According to PET-OMat-S (machine-learned potential), TiNi2Al5 [I4/mmm] has an elastic constant C44 of 94.87 GPa, a Poisson's ratio (Hill average) of 0.224, a longitudinal speed of sound in a polycrystal of 7.263 km/s, a transverse speed of sound in a polycrystal of 4.334 km/s and an elastic Debye temperature of 593.7 K.
According to PET-OMat-S (machine-learned potential), HfCr4Zn3 [P4/mmm] (remark: not the ground state) has an elastic constant C44 of 76.16 GPa, a Poisson's ratio (Hill average) of 0.269, a longitudinal speed of sound in a polycrystal of 4.621 km/s, a transverse speed of sound in a polycrystal of 2.597 km/s and an elastic Debye temperature of 347.1 K.
At the MACE-MPA-0 (machine-learned potential) level, Fe3Co4Ni3 [P3m1] shows an elastic constant C44 of 48.27 GPa, a Poisson's ratio (Hill average) of 0.330, a longitudinal speed of sound in a polycrystal of 5.377 km/s, a transverse speed of sound in a polycrystal of 2.710 km/s and an elastic Debye temperature of 403.2 K.
At the SevenNet-l3i5 (machine-learned potential) level, GdCuAl4Ge2 [R-3m] shows an elastic constant C44 of 23.39 GPa, a Poisson's ratio (Hill average) of 0.370, a longitudinal speed of sound in a polycrystal of 4.771 km/s, a transverse speed of sound in a polycrystal of 2.166 km/s and an elastic Debye temperature of 271.1 K.
At the PET-OMat-S (machine-learned potential) level, Mo7Cu [I4/mmm] shows an elastic constant C44 of 83.31 GPa, a Poisson's ratio (Hill average) of 0.337, a longitudinal speed of sound in a polycrystal of 5.759 km/s, a transverse speed of sound in a polycrystal of 2.856 km/s and an elastic Debye temperature of 383.5 K.
According to GGA-PBEsol, ordered TiFeRhGa0.5Al0.5 [P-4m2] has an elastic constant C44 of 119.7 GPa, a Poisson's ratio (Hill average) of 0.272, a longitudinal speed of sound in a polycrystal of 6.713 km/s, a transverse speed of sound in a polycrystal of 3.759 km/s and an elastic Debye temperature of 532.2 K.
According to MACE-MPA-0 (machine-learned potential), K2Li2SrP2 [R-3m] has an elastic constant C44 of 3.74 GPa, a Poisson's ratio (Hill average) of 0.267, a longitudinal speed of sound in a polycrystal of 3.942 km/s, a transverse speed of sound in a polycrystal of 2.222 km/s and an elastic Debye temperature of 235.3 K.
According to PET-OMat-S (machine-learned potential), CeNiSi [P63/mmc] has an elastic constant C44 of 36.04 GPa, a Poisson's ratio (Hill average) of 0.354, a longitudinal speed of sound in a polycrystal of 4.586 km/s, a transverse speed of sound in a polycrystal of 2.180 km/s and an elastic Debye temperature of 275.0 K.
At the PET-OMAD-S (machine-learned potential) level, PtPdAuGa [P4mm] shows an elastic constant C44 of 60.00 GPa, a Poisson's ratio (Hill average) of 0.382, a longitudinal speed of sound in a polycrystal of 3.928 km/s, a transverse speed of sound in a polycrystal of 1.718 km/s and an elastic Debye temperature of 234.1 K.
At the GGA-PBEsol level, HfZr5O6 [P-62m] shows an elastic constant C44 of 141.5 GPa, a Poisson's ratio (Hill average) of 0.254, a longitudinal speed of sound in a polycrystal of 6.914 km/s, a transverse speed of sound in a polycrystal of 3.971 km/s and an elastic Debye temperature of 565.1 K.
At the GFN1-xTB (tight binding) level, GaBi4Se7 [P-3m1] shows an elastic constant C44 of 16.98 GPa and a Poisson's ratio (Hill average) of 0.359.
According to HSE, LaNiO6I [P312] has an elastic constant C44 of 61.25 GPa, a largest spin moment on one atom of 1.742 μB, a Poisson's ratio (Hill average) of 0.319, a longitudinal speed of sound in a polycrystal of 6.008 km/s, a transverse speed of sound in a polycrystal of 3.100 km/s and an elastic Debye temperature of 435.0 K.
According to GGA-PBEsol, ordered In0.25Ga0.75Sb0.5As0.5 [R3m] (at p = 8 GPa) has an elastic constant C44 of 26.04 GPa, a Poisson's ratio (Hill average) of 0.349, a longitudinal speed of sound in a polycrystal of 4.614 km/s, a transverse speed of sound in a polycrystal of 2.221 km/s and an elastic Debye temperature of 257.0 K.
According to PET-OMat-S (machine-learned potential), AlW4 [I4/m] has an elastic constant C44 of 140.7 GPa, a Poisson's ratio (Hill average) of 0.309, a longitudinal speed of sound in a polycrystal of 4.987 km/s, a transverse speed of sound in a polycrystal of 2.622 km/s and an elastic Debye temperature of 347.1 K.
According to MACE-MPA-0 (machine-learned potential), K2NiF4-type Ca2SiO4 [I4/mmm] has an elastic constant C44 of 113.5 GPa, a Poisson's ratio (Hill average) of 0.222, a longitudinal speed of sound in a polycrystal of 8.960 km/s, a transverse speed of sound in a polycrystal of 5.354 km/s and an elastic Debye temperature of 795.0 K.
At the MACE-MPA-0 (machine-learned potential) level, MnCr2GeSe6 [R3] shows an elastic constant C44 of 30.30 GPa, a Poisson's ratio (Hill average) of 0.292, a longitudinal speed of sound in a polycrystal of 4.112 km/s, a transverse speed of sound in a polycrystal of 2.227 km/s and an elastic Debye temperature of 267.7 K.
According to Stillinger-Weber (force field), Hg3S2Se [R3m] has an elastic constant C44 of 20.00 GPa, a Poisson's ratio (Hill average) of 0.341, a longitudinal speed of sound in a polycrystal of 3.410 km/s, a transverse speed of sound in a polycrystal of 1.676 km/s and an elastic Debye temperature of 188.9 K.
At the PET-OMAD-S (machine-learned potential) level, BaAgSn6 [P4/mmm] shows an elastic constant C44 of 1.38 GPa and a Poisson's ratio (Hill average) of 0.453.
According to GGA-PBEsol, Ge4SSe3 [P4/mmm] has an elastic constant C44 of 32.09 GPa, a Poisson's ratio (Hill average) of 0.205, a longitudinal speed of sound in a polycrystal of 4.924 km/s, a transverse speed of sound in a polycrystal of 2.998 km/s and an elastic Debye temperature of 357.8 K.
At the MACE-MPA-0 (machine-learned potential) level, ordered Mg0.5Zn0.5MoAs2 [P-3m1] (remark: doubtful: it relaxed to a cell whose proportions differ from the given one's by over 8%) shows an elastic constant C44 of 41.86 GPa, a Poisson's ratio (Hill average) of 0.329, a longitudinal speed of sound in a polycrystal of 4.466 km/s, a transverse speed of sound in a polycrystal of 2.256 km/s and an elastic Debye temperature of 287.6 K.
According to MACE-MPA-0 (machine-learned potential), Mg2HfPb [P4/mmm] has an elastic constant C44 of 47.71 GPa, a Poisson's ratio (Hill average) of 0.268, a longitudinal speed of sound in a polycrystal of 3.647 km/s, a transverse speed of sound in a polycrystal of 2.052 km/s and an elastic Debye temperature of 242.2 K.
According to GGA-PBEsol, Ag2CdSnTe4 [I-42m] has an elastic constant C44 of 18.73 GPa, a Poisson's ratio (Hill average) of 0.365, a longitudinal speed of sound in a polycrystal of 3.207 km/s, a transverse speed of sound in a polycrystal of 1.477 km/s and an elastic Debye temperature of 154.7 K.
At the PET-OMat-S (machine-learned potential) level, SrCoPdO6 [P312] shows an elastic constant C44 of 35.24 GPa, a Poisson's ratio (Hill average) of 0.337, a longitudinal speed of sound in a polycrystal of 5.273 km/s, a transverse speed of sound in a polycrystal of 2.615 km/s and an elastic Debye temperature of 367.9 K.
At the PET-OMat-S (machine-learned potential) level, SrPdSb [P63/mmc] shows an elastic constant C44 of 19.68 GPa, a Poisson's ratio (Hill average) of 0.352, a longitudinal speed of sound in a polycrystal of 3.520 km/s, a transverse speed of sound in a polycrystal of 1.681 km/s and an elastic Debye temperature of 185.7 K.